Simulation summary

At the r²SCAN molecular dynamics level, one impact of a neutral 25 eV Ar atom on bare monoclinic HfO2(-111) (incident along the normal, on a line that passes 0.80 Å from O 1.2 Å below the top and 1.59 Å from Hf 1.2 Å below the top, slab at 0 K, depths below the host's highest atom, negative above it) (remark: one trajectory, not a mean) shows a projectile KE after 36.4 fs of 3.02 eV, a projectile KE after 52.4 fs of 1.93 eV, a projectile KE after 101 fs of 3.04 eV, a projectile KE after 131 fs of 3.52 eV, a projectile KE after 146 fs of 3.49 eV and a projectile KE after 176 fs of 3.45 eV.
At the r²SCAN molecular dynamics level, one impact of a neutral 25 eV Ar atom on (100) surface of silicon, initially bare with p(2×2) buckled dimers, after addition of 10.2 chlorine atoms per square nanometer (target at 0 K, bombarded at normal incidence, line of incidence 1.95 Å from Cl (1.1 Å below the surface) and 1.75 Å from Si (4.3 Å below), depth zero at the highest host atom, negative on the vacuum side) (remark: one trajectory, not a mean) shows a projectile KE after 39.2 fs of 18.79 eV, a projectile KE after 46.1 fs of 17.47 eV, a projectile KE after 68.2 fs of 4.83 eV, a projectile KE after 76.8 fs of 1.62 eV, a projectile KE after 233.4 fs of 0.40 eV and a projectile KE after 380.4 fs of 2.21 eV.
At the r²SCAN molecular dynamics level, one impact of a neutral 15 eV Ar atom on bare W(110) (incident along the normal, aimed at a point 0.1 Å from the highest W atom, on a line that passes 0.10 Å from W at the top and 1.48 Å from W 2.1 Å below the top, slab at 0 K, depths below the host's highest atom, negative above it) (remark: one trajectory, not a mean) shows a projectile KE after 51 fs of 7.29 eV, a projectile KE after 61.7 fs of 7.96 eV and a projectile KE after 72.2 fs of 8.11 eV.
According to r²SCAN molecular dynamics, one impact of a neutral 6.8 eV Xe atom on clean Pt(111) surface (incident at 30° from the normal, on a line that passes 0.53 Å from Pt at the top and 0.58 Å from Pt 2.3 Å below the top, slab at 0 K, depths below the host's highest atom, negative above it) (remark: one trajectory, not a mean) has a projectile KE after 130.2 fs of 1.09 eV, a projectile KE after 172.2 fs of 1.79 eV, a projectile KE after 208.2 fs of 1.94 eV, a projectile KE after 244.2 fs of 1.93 eV and a projectile KE after 280.2 fs of 1.88 eV.
According to r²SCAN molecular dynamics, one impact of a neutral 15 eV Ar atom on rearranged form of amorphous SiO2 with F (incident along the normal, aimed at a point 0.1 Å from the highest Si atom, on a line that passes 0.89 Å from F 0.8 Å above the top and 0.10 Å from Si 0.4 Å below the top, slab at 0 K, depths below the host's highest atom, negative above it) (remark: the total energy wasn't well conserved; one trajectory, not a mean; a learned potential made the glass) has a projectile KE after 89.9 fs of 1.64 eV and a projectile KE after 110.9 fs of 1.73 eV.
According to r²SCAN molecular dynamics, one impact of a neutral 5 eV Ar atom on graphite(0001) surface (target at 0 K, bombarded at 60° to the normal, line of incidence 1.79 and 1.37 Å from two C atoms in the top surface plane, when the incident particle experiences the largest force) (remark: the total energy wasn't well conserved; one trajectory, not a mean) has a kinetic energy carried by the projectile of 3.71 eV.
At the r²SCAN molecular dynamics level, one impact of a neutral 15 eV Ar atom on single MoS2 sheet (normally incident, aimed 1.44 Å from one top-layer S atom and 1.89 Å from another, substrate temperature 0 K, depths relative to the highest substrate atom, negative above it) (remark: one trajectory, not a mean) shows a projectile KE after 1.3 fs of 15.02 eV, a projectile KE after 8.9 fs of 14.92 eV, a projectile KE after 16.6 fs of 14.10 eV, a projectile KE after 24.8 fs of 10.86 eV, a projectile KE after 32.7 fs of 5.85 eV and a projectile KE after 38 fs of 3.21 eV.